Computed values

hybrid DFT (HSE06) run on cubic AlN4Y3 (No. 221) (remark: doubtful: the cell and its end members may not have kept one structure) finished: ΔH_mix relative to YN (Fm-3m) and AlN (Fm-3m) = 316.1 meV per atom
hybrid DFT (HSE06) run on monoclinic Ga8Ru3Y3 (No. 12), copper substitutional on ruthenium (CuRu) (4-fold site), 1 out of 6 finished: ΔE_sub = 0.48 eV
PBEsol+D3(BJ) run on In5PAs3Sb (C2), Ge substituting for As (site 2 of 3), 1 in 9 (remark: doubtful: it includes the strain energy of another functional's geometry) finished: ΔE_sub = 1.09 eV
hybrid DFT (HSE06) run on monoclinic CoNi2Ru3 (No. 8) finished: calculated E_gap = 0.00 eV
DFT (r2SCAN) run on rhombohedral Ca4ClIN2 (No. 166), (11-20)-oriented surface, film thickness 5.5 Å finished: γ_surf = 0.90 J/m²
mBEEF run on monoclinic C5Zr6 (No. 12), (110)-oriented surface, film thickness 14.2 Å finished: electronic density of states near the Fermi level (within about 0.2 eV) = 0.378 states/eV per atom
DFT (PBEsol) run on tetragonal Au3Pd4Sn (No. 139) finished: E_form = -0.29 eV per atom
DFT-LDA run on As2BaRu2, (101) thin film, with a thickness of about 8 Å, orientation given in the ordered crystal's own axes finished: electronic density of states near the Fermi level (within about 0.2 eV) = 0.939 states/eV per atom